| Compound | Symmetry | Case | Method | Remark | Defect formation enthalpy ΔHf [eV] |
|---|---|---|---|---|---|
| Cu2HgBr3I | Cm, #8 | neutral Br on the I site, 35-atom simulation cell, with respect to the elemental phases | HSE06 | doubtful: it includes the strain energy of another functional's geometry | -0.20 |
| CuZn2P2O8 | P-1, #2 | neutral Zn vacancy, 26-atom simulation cell, with respect to the elemental phases | r²SCAN+D4 | doubtful: it includes the strain energy of another functional's geometry | 6.04 |
| NbMo2RuN4 | P3m1 | neutral Ru vacancy, 32-atom cell, from the pure elements | HSE06 | doubtful: it includes the strain energy of another functional's geometry | -1.69 |
| Ba9Ge4O | C2/m, #12 | neutral Ba vacancy (14-fold site), 28-atom simulation cell, with respect to the elemental phases | PBEsol | doubtful: it relaxed to a cell whose proportions differ from the given one's by over 8% | 2.17 |
| Ti5Se8 | C2/m | neutral Se vacancy (site 1 of 3), 26-atom cell, Se-rich | r²SCAN | - | 3.53 |
| ordered PdGa0.25Al0.75 | R3, #146 | neutral Pd on the Ga site, 32-atom simulation cell, with respect to the elemental phases | WC | doubtful: it includes the strain energy of another functional's geometry | 1.21 |
| Rb2Mo3As3 | P-6m2, #187 | neutral Mo vacancy (site 2 of 2), 32-atom simulation cell, with respect to the elemental phases | HSE06 | doubtful: it includes the strain energy of another functional's geometry | 1.97 |
| ordered InP0.25As0.75 | Pmn2_1, #31 | neutral As on the P site, 32-atom simulation cell, with respect to the elemental phases | BEEF-vdW | doubtful: it includes the strain energy of another functional's geometry | 0.10 |
| Zr4AuGa | P4/mcc, #124 | neutral Zr on the Au site, 24-atom simulation cell, with respect to the elemental phases | HSE06 | doubtful: it includes the strain energy of another functional's geometry | 1.47 |
| TaWMoSi6 | I4mm | neutral Ta-on-W antisite, 36-atom cell, from the pure elements | PET-OMAD-S (machine-learned potential) | - | -0.07 |
| YbSi3 | I4/mmm | neutral H interstitial, 64-atom cell, Yb-rich | PBEsol | - | 0.72 |
| Ca2CdSbBi | Cmc2_1, #36 | neutral Sb on the Cd site, 30-atom simulation cell, with respect to the elemental phases | GAM | doubtful: it includes the strain energy of another functional's geometry | 1.14 |
| ScFe4Al8 | I4/mmm | neutral Al vacancy (14-fold site), 26-atom cell, from the pure elements | PBEsol | - | 2.55 |
| Gd2Cl3 | C2/m, #12 | neutral Gd vacancy (5-fold site), Cl-rich environment, 30 atoms per supercell | HSE06 | doubtful: it includes the strain energy of another functional's geometry | -3.55 |
| V2Cr3 | I4/mmm, #139 | neutral vanadium on the Cr site (14-fold site), V-rich environment, 25 atoms per supercell | SCAN | doubtful: it includes the strain energy of another functional's geometry | -0.10 |
| Ru3PtPd2Si3 | Pm | neutral Ru-on-Si antisite (site 3 of 3), 36-atom cell, from the pure elements | PBEsol | - | 3.28 |
| Mn4Fe2GeSi | P-4m2 | neutral Ge-on-Mn antisite (site 1 of 3), 32-atom cell, from the pure elements | PET-OMat-S (machine-learned potential) | - | 0.75 |
| GeSiC3 | Cm, #8 | neutral Si on the Ge site (4-fold site), 30-atom simulation cell, with respect to the elemental phases | LDA | doubtful: it includes the strain energy of another functional's geometry | -0.78 |
| ordered Sn0.6Ge0.4Se2 | P-3m1, #164 | neutral Ge on the Se site (site 5 of 5), 45-atom simulation cell, with respect to the elemental phases | MACE-MPA-0 (machine-learned potential) | doubtful: it includes the strain energy of another functional's geometry | -0.76 |
| BaVAsO6 | P312, #149 | neutral interstitial As, 27-atom simulation cell, with respect to the elemental phases | r²SCAN | - | 1.81 |
| ordered SrGa0.5Al3.5 | P-4m2, #115 | neutral Al vacancy (site 4 of 5), 40-atom simulation cell, with respect to the elemental phases | HSE06 | doubtful: it includes the strain energy of another functional's geometry | 1.16 |
| Ti3Ta2Nb2N7 | Cm, #8 | neutral Ti vacancy (site 1 of 3), 42-atom simulation cell, with respect to the elemental phases | r²SCAN | - | 3.04 |
| In3Ga4As2Sb5 | P1, #1 | neutral Sb vacancy (site 4 of 5), 28-atom simulation cell, with respect to the elemental phases | TM | doubtful: it includes the strain energy of another functional's geometry | 2.43 |
| ordered MgPbS1.75Se0.25 | C2/m, #12 | neutral S vacancy (site 4 of 4), 32-atom simulation cell, with respect to the elemental phases | PBEsol | - | 2.59 |
| Pt2Ni3Sn4 | P3m1, #156 | neutral Sn on the Pt site (8-fold site), 36-atom simulation cell, with respect to the elemental phases | r²SCAN+rVV10 | - | 1.85 |
| V8Zn | I4/mmm, #139 | neutral vanadium vacancy (next to 12 V and 2 Zn), Zn-rich environment, 27 atoms per supercell | MACE-MPA-0 (machine-learned potential) | - | 2.17 |
| ordered Mg0.75Zn0.25Cu2 | Cm, #8 | neutral Cu vacancy (site 5 of 6), 36-atom simulation cell, with respect to the elemental phases | rMS-RPBEl | doubtful: it includes the strain energy of another functional's geometry | 1.04 |
| Ni4AuAgIn6 | P2/m, #10 | neutral Au on the In site (next to 1 Ag, 1 Au, 3 In and 4 Ni), 36-atom simulation cell, with respect to the elemental phases | PET-OMat-S (machine-learned potential) | - | 0.21 |
| SrAg2Te2 | I4/mmm, #139 | neutral Ag vacancy, 25-atom simulation cell, with respect to the elemental phases | optB88-vdW | doubtful: it includes the strain energy of another functional's geometry | 0.41 |
| Zr3Ta2Ge3 | P6_3/mcm, #193 | neutral Ta vacancy, 32-atom simulation cell, with respect to the elemental phases | AM05 | doubtful: it includes the strain energy of another functional's geometry | 2.20 |
| ordered Cd0.75Zn0.25S0.75Te0.25 | P1, #1 | neutral Zn vacancy (next to 4 S), 32-atom simulation cell, with respect to the elemental phases | PET-OMat-S+D3(BJ) (machine-learned potential) | - | 3.28 |
| BaSrCa2Pt | P4/mmm, #123 | neutral B in an interstitial position, 30-atom simulation cell, with respect to the elemental phases | rev-vdW-DF2 | doubtful: it includes the strain energy of another functional's geometry | 1.51 |